compound, symmetry, functional, calculated E_gap [eV]
Au1 In1 Ti1, "Cmcm, orthorhombic", HSE06, 0.00